DFT results

Within revTPSS, Ta3WC4 (Pmmm) is found to have an electronic DOS in a window of about ±0.2 eV centered on the Fermi energy of 0.352 states/eV per atom. Ba2HfO6Re (P4/mmm, #123) (+2.25% shear deformation between [110] and [001]) was studied in PBE, where its electronic DOS in a window of about ±0.2 eV centered on the Fermi energy equals 0.269 states/eV per atom, its E_strain equals 1.707 meV atom⁻¹ and its stress in shear equals 1.812 GPa.